Formula  System  Method  Remark  Ideal coercive field from the steepest point of the switching energy profile, forward [MV/cm]  Intrinsic coercive field from the maximum slope of the switching path, backward [MV/cm]
polar o-ZrO2 co-doped with cation-site Sc (6.25%) and anion-site F (3.12%)  stress-free, one Zr30Sc2O62F2 SQS, homogeneous ferroelectric reversal, oxygen shifting across the cation planes via the Pbcm phase  r²SCAN+rVV10  this method missed its lab check; real films switch at far lower fields  13.3  13.3
wurtzite Al0.75Sc0.25N:Hf with 6.25% cation-site substitution and 2.08% of cation sites vacant for charge compensation  zero pressure, single Al32Sc12Hf3N48 SQS realization, uniform (no nucleation or domain walls) switching through the layered hexagonal structure  r²SCAN+rVV10  this method missed its lab check; real films switch at far lower fields  13.1  12.1
polar orthorhombic (Pca21) Hf0.5Zr0.5O2 with Be on 3.12% of the cation sites and compensating vacancies on 1.56% of the O sites  stress-free, one Zr16Hf15BeO63 SQS, homogeneous ferroelectric reversal, oxygen shifting across the cation planes via the Pbcm phase  r²SCAN+rVV10  this method missed its lab check; real films switch at far lower fields  14.4  14.4
polar orthorhombic (Pca21) HfO2 with Cd on 3.12% of the cation sites and compensating vacancies on 1.56% of the O sites  fully relaxed at zero stress, one Hf31CdO63 special quasirandom structure, uniform switching path that exchanges the polar and spacer layers  DFT-LDA  the same calculation in r2SCAN+rVV10 missed its lab check; another path to the same state is lower; real films switch at far lower fields  22.5  20.2
polar orthorhombic (Pca21) ZrO2 with Y on 6.25% of the cation sites and compensating vacancies on 1.56% of the O sites  Zr30Y2O63 SQS (one configuration), (111) film strained biaxially by -1%, collective polarization reversal with role reversal of polar and spacer layers  r²SCAN+rVV10  this method missed its lab check; real films switch at far lower fields  7.2  5.4
wurtzite-structure AlN containing 4.17 at.% calcium and 4.17 at.% silicon relative to total cations  zero pressure, single Al44Ca2Si2N48 SQS realization, uniform (no nucleation or domain walls) switching through the layered hexagonal structure  r²SCAN+rVV10  this method missed its lab check; real films switch at far lower fields  33.3  33.5
wurtzite AlN with Zn on 8.33% of the cation sites and Hf on 8.33% of the cation sites  stress-free, one quasi-random Al40Zn4Hf4N48 cell, uniform polarization reversal through the layered hexagonal structure  DFT (PBEsol)  the same calculation in r2SCAN+rVV10 missed its lab check; real films switch at far lower fields  21.0  20.6
polar o-phase ZrO2 (Pca2_1) doped with Al on 6.25% of cation sites, with 1.56% of the O sites vacant for charge compensation and a further 1.56% vacant uncompensated  fully relaxed at zero stress, one Zr30Al2O62 special quasirandom structure, uniform switching path that exchanges the polar and spacer layers  DFT-LDA  the same calculation in r2SCAN+rVV10 missed its lab check; real films switch at far lower fields  9.4  4.0
Ce-alloyed polar Pca2₁ Hf0.5Zr0.5O2 with Ce on 6.25% of cation sites  (111)-oriented film at +1% epitaxial strain, biaxial, one Hf15Zr15Ce2O64 special quasirandom structure, uniform switching through the t-phase  DFT (PBEsol)  the same calculation in r2SCAN+rVV10 missed its lab check; real films switch at far lower fields  11.0  10.6
polar o-Hf0.5Zr0.5O2 co-doped with cation-site La (6.25%) and anion-site F (3.12%)  fully relaxed at zero stress, one Hf15Zr15La2O62F2 special quasirandom structure, uniform switching path that exchanges the polar and spacer layers  r²SCAN+rVV10  this method missed its lab check; another path to the same state is lower; real films switch at far lower fields  13.7  8.0
polar orthorhombic (space group No. 29) ZrO2 co-substituted with Y (12.5% of cation sites) and Ti (6.25% of cation sites) plus compensating O-site vacancies (3.12% of O sites)  stress-free, one Zr26Y4Ti2O62 SQS, homogeneous ferroelectric reversal, oxygen shifting across the cation planes via the Pbcm phase  DFT (r2SCAN)  the same calculation in r2SCAN+rVV10 missed its lab check; the polar phase is strongly distorted; real films switch at far lower fields  15.3  20.6
polar orthorhombic (Pca21) Hf0.5Zr0.5O2 with Lu on 6.25% of the cation sites and compensating vacancies on 1.56% of the O sites  zero stress, one Hf15Zr15Lu2O63 SQS supercell, coherent switching path through the t-phase  DFT (PBEsol)  the same calculation in r2SCAN+rVV10 missed its lab check; real films switch at far lower fields  10.6  9.6
Pca2₁ HfO2 with an uncompensated oxygen-vacancy concentration of 6.25% of the O sublattice  polar–spacer layer exchange pathway, uniform ferroelectric switching in a Hf32O60 supercell at zero stress  r²SCAN+rVV10  this method missed its lab check; real films switch at far lower fields  18.2  11.9
polar orthorhombic (space group No. 29) Hf0.5Zr0.5O2 co-substituted with Y (3.12% of cation sites) and Sc (3.12% of cation sites) plus compensating O-site vacancies (1.56% of O sites)  zero stress, one Hf15Zr15YScO63 SQS supercell, coherent switching path through the t-phase  DFT (r2SCAN)  the same calculation in r2SCAN+rVV10 missed its lab check; real films switch at far lower fields  11.4  10.2
polar orthorhombic (Pca21) ZrO2 with Al on 6.25% of the cation sites and compensating vacancies on 1.56% of the O sites  Zr30Al2O63 SQS (one configuration), (001) film strained biaxially by 0%, collective polarization reversal with role reversal of polar and spacer layers  DFT (r2SCAN)  the same calculation in r2SCAN+rVV10 missed its lab check; real films switch at far lower fields  4.7  2.5
polar orthorhombic (Pca21) ZrO2 with Ti on 9.38% of the cation sites  stress-free, one quasi-random Zr29Ti3O64 cell, uniform polarization reversal with oxygen crossing the cation planes, through Pbcm  r²SCAN+rVV10  this method missed its lab check; real films switch at far lower fields  12.0  12.1
polar orthorhombic (Pca21) Hf0.5Zr0.5O2 with Mg on 3.12% of the cation sites and compensating vacancies on 1.56% of the O sites  Zr16Hf15MgO63 SQS (one configuration), (111) film strained biaxially by +2%, collective polarization reversal with role reversal of polar and spacer layers  DFT (r2SCAN)  the same calculation in r2SCAN+rVV10 missed its lab check; another path to the same state is lower; real films switch at far lower fields  10.5  8.7
wurtzite GaN with Ca on 8.33% of the cation sites and Si on 8.33% of the cation sites  stress-free, one quasi-random Ga40Ca4Si4N48 cell, uniform polarization reversal through the layered hexagonal structure  DFT (r2SCAN)  the same calculation in r2SCAN+rVV10 missed its lab check; real films switch at far lower fields  43.3  45.1
polar orthorhombic (Pca21) Hf0.5Zr0.5O2 with Gd on 6.25% of the cation sites and compensating vacancies on 1.56% of the O sites  (111) film at 0% biaxial strain, one quasi-random Hf15Zr15Gd2O63 cell, uniform polarization reversal with oxygen crossing the cation planes, through Pbcm  DFT (r2SCAN)  the same calculation in r2SCAN+rVV10 missed its lab check; real films switch at far lower fields  17.9  17.0
polar o-phase ZrO2 (Pca2_1) doped with Ca on 3.12% of cation sites, with 1.56% of the O sites vacant for charge compensation and a further 1.56% vacant uncompensated  zero stress, one Zr31CaO62 SQS supercell, coherent switching path through the t-phase  DFT (r2SCAN)  the same calculation in r2SCAN+rVV10 missed its lab check; real films switch at far lower fields  7.8  5.5
polar orthorhombic (Pca21) ZrO2 with Sc on 12.5% of the cation sites and compensating vacancies on 3.12% of the O sites  stress-free, one quasi-random Zr28Sc4O62 cell, uniform polarization reversal with oxygen crossing the cation planes, through Pbcm  DFT (PBEsol)  the same calculation in r2SCAN+rVV10 missed its lab check; the polar phase is strongly distorted; real films switch at far lower fields  17.7  17.4
Te-alloyed polar Pca2₁ Hf0.5Zr0.5O2 with Te on 3.12% of cation sites  fully relaxed at zero stress, one Zr16Hf15TeO64 special quasirandom structure, uniform switching path that exchanges the polar and spacer layers  DFT (PBEsol)  the same calculation in r2SCAN+rVV10 missed its lab check; another path to the same state is lower; real films switch at far lower fields  15.9  16.0
polar orthorhombic (Pca21) HfO2 with Al on 6.25% of the cation sites and compensating vacancies on 1.56% of the O sites  ε = -3% (biaxial), (001) film, Hf30Al2O63 SQS supercell, uniform P reversal, oxygen moving across the cation planes via a Pbcm structure  DFT-LDA  the same calculation in r2SCAN+rVV10 missed its lab check; real films switch at far lower fields  17.4  14.3
polar o-ZrO2 co-doped with cation-site Sc (12.5%) and anion-site F (6.25%)  zero stress, one Zr28Sc4O60F4 SQS supercell, coherent switching path through the t-phase  r²SCAN+rVV10  this method missed its lab check; real films switch at far lower fields  13.8  12.0